First-principles data

Ta6Mo2W3Co (Immm) by HSE12 => theoretical band gap 0.00 eV
Rb2LiAs (010) (Cmcm), 16.4 Å thick film by PBEsol => CBM depth below vacuum 2.47 eV
BaAu2GaAl (P4/nmm) by OFR2 (remark: doubtful: it includes the strain energy of another functional's geometry) => E_form -0.62 eV atom⁻¹
BaCa4Zn (P4/mmm), neutral B interstitial, 24-atom cell by SOGGA => DOS within ~0.4 eV of EF 1.138 states/eV per atom
TiIr2Ga (100) (I4/mmm), 8.1 Å thick film by r2SCAN+SOC => specific surface energy 2.60 J/m2
TlHCl2 (P21/m), ultrathin sheet, layer count 1 by r2SCAN+rVV10 => CBM depth below vacuum 3.36 eV
Ni3Si4 (11-20) (R-3m), 3.6 Å thick film by HSE06 (remark: doubtful) => DOS within ~0.2 eV of EF 0.254 states/eV per atom
WMo2SnS8 (P-6m2), neutral vacant S site (site 3 of 4), 48 atoms per supercell, pure elements as reference by HSE06+D3(BJ) (remark: doubtful: it includes the strain energy of another functional's geometry) => E_form 4.19 eV
MgPtPdAl (F-43m), (110) surface, 8.7 Å film by HISS => DOS within ~0.2 eV of EF 0.297 states/eV per atom
Sr5CaZn6 (Cmmm) by PBEsol => V/N 27.2 A^3/atom
rutile GeO2 (P42/mnm), substitutional Se impurity at the Ge site, substituted fraction x = 1/16 by LDA => substitution energy E_sub 4.81 eV
HfPt3Se8 (P-3m1), neutral Se vacancy (site 4 of 4), 36-atom cell, from the pure elements by HSE06+D3(BJ) (remark: doubtful: it includes the strain energy of another functional's geometry) => E_form 2.53 eV
Ga2GeBi (110) (I-42d), 10.6 Å thick film by r2SCAN+SOC (remark: doubtful: it includes the strain energy of another functional's geometry) => specific surface energy 0.55 J/m2
In2GaP2As (Cm), neutral vacant In site (site 3 of 4), 36-atom host supercell by r2SCAN => mean outward relaxation of the nearest neighbours around the defect -0.239 Å, displacement d_max of the most displaced host atom 0.415 Å
InGa4P4As (R3m) by HSE06 => E_form -0.45 eV atom⁻¹
Pt5ZnAl2 (Cmmm), neutral vacant Zn site, 32 atoms per supercell, pure elements as reference by r2SCAN+rVV10 => E_form 2.14 eV
Mo2S2SeTe (Cm) by r2SCAN (remark: doubtful: it includes the strain energy of another functional's geometry) => E_form -0.75 eV atom⁻¹
Sc5RuPd4 (110) (P4/mmm), 9.1 Å thick film by vdW-DF-C09 => work function Φ 3.36 eV
MgPb3S2Se2 (R3m), Sb substituting for Pb (next to 6 S), 1 in 12 by r2SCAN => unit-cell parameter a 4.123 Å, cell length c 42.15 Å, average bond length at the dopant site (6 nearest neighbors) 2.910 Å, volume change per atom 0.326 %
SrZrPt2 (110) (P4/mmm), 9.6 Å thick film by HISS => DOS within ~0.2 eV of EF 0.473 states/eV per atom
MgNiZn11 (P-1) by r2SCAN => unit-cell parameter a 4.989 Å, lattice constant b 6.552 Å, cell length c 6.690 Å
wurtzite-stannite Cu2HgGeS4 (Pmn21) by r2SCAN => E_form -0.38 eV atom⁻¹
FeNi6Ge (P4/mmm), neutral antisite Ni on the Ge sublattice, 32-atom host supercell by PBEsol => DOS within ~0.4 eV of EF 0.962 states/eV per atom, spin polarization near EF -37.48 %, net μ_spin per cell 21.96 Bohr magnetons, largest local spin magnetic moment μ_spin 2.851 Bohr magnetons
β-TeI (C2/m), ultrathin sheet, 2 layers thick by rVV10 => ionization potential (IP) 5.85 eV